(2×1)-reconstructed Si(100) surface with each dimer capped by one OH and one H and all OH on the same side of the row, band of the N-C stretch of CH3 bonded to N (mixed with the C-C stretch of CH3 bonded to C; the lower in wavenumber of 2 such; 3 modes per cell) at the reacting site after the step O-H* + Hf(NEtMe)4 → O-Hf(NEtMe)3* + HNEtMe, cell covering 1.2 square nanometres | r2SCAN+rVV10 (remark: the product may have lower forms) | mean length of the stretching bonds: 1.454 Å | Cartesian force constant between the bond's two atoms (along the bond): 19.6 eV/Å² | share of the named motion in the band: 25 %
α-cristobalite SiO₂(101) surface with 4.9 single silanol groups per nm², band of the antisymmetric C-H stretch of CH3 bonded to N (the lower in wavenumber of 2 such; 2 modes per cell) at the reacting site after the step O-H* + SiMe2(NMe2)2 → O-SiMe(NMe2)2* + CH4, cell covering 1.6 square nanometres | r2SCAN+rVV10 (remark: the product may have lower forms) | mean length of the stretching bonds: 1.099 Å | Cartesian force constant between the bond's two atoms (along the bond): 28.0 eV/Å²